DFT results

AlHf3N5 (space group Cm) / r²SCAN / density 9.64 g/cm3 / formation energy ΔEcp relative to the most competing phases 133 meV per atom / cohesive energy (E_coh) 6.87 eV atom⁻¹
CsKSrSi4 (space group P213) / r²SCAN / density 2.81 g/cm3 / formation energy ΔEcp relative to the most competing phases 17 meV per atom / cohesive energy (E_coh) 3.40 eV atom⁻¹